Calculated properties

crystal; case; theory; remark; result
the bcc Mo(110) / 3.6 N atoms per nm² / bcc Mo(110) junction; listed from the bottom up, close-packed rows parallel; RPBE; "the same calculation in r2SCAN missed its lab check; an idealized interface"; work of separation for the easiest cleavage plane 4.12 J/m^2
isolated neutral Rb–Au atom pair; lowest electronic state found, relative to the separate atoms; scalar-relativistic Hartree-Fock; not checked against measurements; pair potential V(r) at r = 2.4 Å 0.418 eV
otherwise clean Si(001)-2×1 with an in-plane strain of +3.0%; "reaction SiH2* → SiH* + H* (decomposition of an adsorbed fragment; the group's H moves to a surface Si atom that is bonded to its site) bridging neighbouring atoms of two dimers in one row (Si and Si), 2.51 nm² cell"; RPBE//r2SCAN+rVV10; "not checked against measurements; a bare dimer is flat rather than buckled in some state; a structure isn't fully relaxed; its electronic state is in doubt; on this stretched face a flat dimer may be lower; the reference surface isn't in its lowest form"; ΔE to the best-site product found 0.17 eV
Si-O bond breaking by F⁻ in the water-solvated Si(CH3)2F-OSiH3 cluster model of a low-dielectric-constant organosilicate; 3 further explicit waters, etchant at 1 mol/L, associative path; ωB97M-V/C-PCM//B3LYP-D4; this method missed its lab check; "G(reactant complex) − G(separated reactants) at 25 °C 47.7 kJ/mol; first transition-state free energy referenced to the reactants at infinite separation (silicon–fluorine bond formation, 25 °C) 47.8 kJ/mol; Gibbs free energy of the intermediate (adduct) relative to the separated reactants at 25 °C 35.8 kJ/mol; Gibbs energy at 25 °C of the second transition state, where the silicon–oxygen bond breaks, referenced to infinitely separated reactants 71.5 kJ/mol; ΔG(separated reactants → product complex) at 25 °C 46.1 kJ/mol"
a-InGaZnO (In:Ga:Zn = 10:1:1); "O atom (bonded to 3 In and 1 Zn; 3.64 Å from the defect) at an O vacancy (charge 0; the missing O was bonded to 2 In and 1 Zn; nearest metals In at 1.7 Å, In at 1.9 Å, Zn at 2.1 Å, In at 3.4 Å and In at 3.5 Å)"; r²SCAN; "such values missed their lab check; a learned potential made the glass; it may ionize in a larger cell"; "C_Q(¹⁷O) 1.93 MHz; asymmetry η_Q of the quadrupole coupling tensor 0.37"
gaseous Ir(hfac)(CO)2; hfac: hexafluoroacetylacetonate; ωB97M-V//PBE0-D3(BJ); -; ground-state 2S+1 1
reaction Rh(acac)3* → Rh(CH3C(O)CHC(CH2)O)(acac)2* + H* on Rh(111) precovered with 5.7 CO per nm²; 1.57 nm² cell, acac: acetylacetonate; harmonic transition-state theory on RPBE//rev-vdW-DF2; "any barrier to entering the layer is left out; may be too fast, as any rise to the separated fragments isn't counted"; decadic logarithm of the reactive sticking coefficient at 300 °C in the absence of blocking by the layer -37.9
Si2N2O (amorphous); reaction Si-N + NH3 → Si-NH2 + H-N of one molecule with one Si-N bond, at one 1.69 Å bond picked as typical, with the attacked Si bonded to 1 O and 3 N, and the leaving N to 3 Si at angles of 90° and 156° to the bond; PBE0-D3(BJ) on r2SCAN+rVV10 geometries; "a learned potential made the glass; the attacked bond doesn't fully break; a higher saddle may lie on the way"; calculated E_LUMO − E_HOMO at Γ for the TS cell 5.04 eV
tetragonal Hf0.5Zr0.5O2 in P42/nmc with Gd at 12.5% and Ce at 6.25% of the cation sites and O vacancies at 3.12% of the O sites for charge neutrality; stress-free, one quasi-random Hf13Zr13Gd4Ce2O62 cell; HSE; "not checked against measurements; the tetragonal cell is distorted, and is tetragonal only on average; nearer to cubic than to tetragonal"; mean electronic dielectric constant 4.56
gas-phase reaction AsH2 → AsH + H; -; a collision-limit estimate on ωB97M(2)//PBE0-D3(BJ); not checked against measurements; "upper limit of log10 k∞ (k∞ in s⁻¹) at 200 °C -16.4; upper limit of log10 k∞ (k∞ in s⁻¹) at 300 °C -10.8; upper limit of log10 k∞ (k∞ in s⁻¹) at 400 °C -6.8"
Σ3 (112)[1-10] symmetric tilt grain boundary in CsCl-type RuAl; -; PBEsol + Landauer transport; the same calculation in r2SCAN missed its lab check on pure metals' clean boundaries; "resistance–area product (RA) 0.622 fΩ m²; mean electron reflectivity 46.0 %; Landauer G/A 0.7388 ×10¹⁵ S/m²"
gas-phase dissociative ionization e⁻ + MoCpH(CO) → MoH(CO) + Cp⁺ + 2 e⁻; -; B2GP-PLYP-D3(BJ)//ωB97X-D3(BJ); not checked against measurements; minimum energy thermochemically required for the reaction at 0 K 12.63 eV
monoclinic hafnium(IV) oxide; defect pair of a tin-on-hafnium substitution and an oxygen interstitial, charge +2, C1 symmetry; PBEsol at r2SCAN's lattice; -; minimum O-O bond distance at the defect site 1.419 angstrom
a-InGaZnO (In:Ga:Zn = 1:1:2); "O atom (bonded to 2 In and 2 Zn; 3.20 Å from the defect) at an O vacancy holding one H (charge +1; as H on metal; the missing O was bonded to 2 In and 2 Zn; nearest metals In at 1.9 Å, Zn at 2.5 Å, In at 2.6 Å, Zn at 3.0 Å and Zn at 3.4 Å)"; r²SCAN; "not checked against measurements; a learned potential made the glass; without the cell's charged background, about 0.2 eV higher per unit of positive charge; with the core hole its sign may differ"; "O 1s binding energy shift in the initial-state approximation, relative to the O mean in the pristine film 0.29 eV; defect-induced initial-state shift in the O 1s binding energy of the same atom 0.10 eV"
CsCl-type AlOs; -; TASK; not checked against measurements; "ballistic conductance per unit area across the (001) plane 1.26 ×10¹⁵ S/m²; ballistic conductance per unit area across the (110) plane 1.36 ×10¹⁵ S/m²; ballistic conductance per unit area across the (111) plane 1.38 ×10¹⁵ S/m²; average Sharvin conductance per unit area over all plane orientations 1.34 ×10¹⁵ S/m²"
the aqueous cleavage of the Si-O bond of Si(CH3)2(OH)-OH (a cluster model of a low-k organosilicate) by H3PO4; 3 further explicit waters, etchant at 1 mol/L, direct path with no adduct; LC-ωPBE-D3(BJ)/SMD//B3LYP-D4; this method missed its lab check; "G(reactant complex) − G(separated reactants) at 25 °C 12.9 kJ/mol; Gibbs free energy of the transition state (Si–O formation, Si–O cleavage and 2 H transfers) relative to the separated reactants at 25 °C 93.3 kJ/mol; ΔG(separated reactants → product complex) at 25 °C 2.8 kJ/mol"